First-principles data

| compound | system | theory | remark | result |
|---|---|---|---|---|
| a-InGaZnO (In:Ga:Zn = 1:3:6) | O atom (neighbours Zn at 1.92 Å (which has 4 O), Zn at 1.94 Å (5 O), In at 2.08 Å (5 O)), non-defective cell, melt-quench realization 2, spectrum broadened by 1 eV, photon energies calibrated using the experimental ZnO peak | r2SCAN with a full core hole | not checked against measurements; a learned potential made the glass | peak absorption cross section at the oxygen K edge (1st peak out of 2) 1.10 Mb; cross section at the 2nd of 2 maxima in the O K-edge NEXAFS 0.43 Mb |
| a-InGaZnO (In:Ga:Zn = 3:1:1) | O atom (neighbours In at 2.05 Å (which has 5 O), In at 2.25 Å (5 O), In at 2.27 Å (5 O), In at 2.32 Å (6 O)), non-defective cell, melt-quench realization 1, spectrum broadened by 1 eV, photon energies calibrated using the experimental ZnO peak | r2SCAN with half a core hole | not checked against measurements; a learned potential made the glass | peak absorption cross section at the oxygen K edge (1st peak out of 3) 1.28 Mb; cross section at the 2nd of 3 maxima in the O K-edge NEXAFS 1.05 Mb; absolute height of the 3rd of 3 oxygen K-edge absorption peaks 0.47 Mb |
| a-InGaZnO (In:Ga:Zn = 4:2:3) | O atom (of a hydroxyl; neighbours In at 2.08 Å (which has 6 O), In at 2.18 Å (5 O), Zn at 2.27 Å (5 O); H at 1.010 Å; 1.01 Å from the defect) at interstitial H (charge +1; as a hydroxyl; nearest metals Zn at 2.5 Å, Zn at 2.5 Å, In at 2.5 Å, Ga at 2.8 Å and Ga at 2.8 Å), spectrum broadened by 1 eV, photon energies calibrated using the experimental ZnO peak | r2SCAN with a full core hole | not checked against measurements; a learned potential made the glass | peak absorption cross section at the oxygen K edge (1st peak out of 2) 0.58 Mb; cross section at the 2nd of 2 maxima in the O K-edge NEXAFS 1.13 Mb |
| a-InGaZnO (In:Ga:Zn = 4:1:1) | O atom (neighbours Ga at 1.95 Å (which has 5 O), In at 2.15 Å (6 O), In at 2.19 Å (5 O), In at 2.31 Å (6 O)), non-defective cell, melt-quench realization 2, spectrum broadened by 1 eV, photon energies calibrated using the experimental ZnO peak | LAK with a full core hole on r2SCAN geometries | not checked against measurements; a learned potential made the glass | peak absorption cross section at the oxygen K edge (1st peak out of 2) 0.98 Mb; cross section at the 2nd of 2 maxima in the O K-edge NEXAFS 0.95 Mb |